DFT results

1. amine-functionalized monoclinic HfO₂(001) bearing 3.8 bridging NH₂ and 3.8 bridging OH groups per square nanometer, O atom (bonded to N and 2 Hf of the surface) of reacted atomic O (turned into H2NO (with NH2 from the slab, on Hf)), θ = 0.95 nm⁻²: r²SCAN on r²SCAN+rVV10 geometries (remark: the surface is metastable, as it has a lower form; other products may be lower) ground-state q_Bader(O) -0.89 e, Bader charge of O with the core hole (hole charge included) -0.53 e, increase in the adsorbate's Bader electron population with the core hole (an overestimate of the charge transfer) 0.64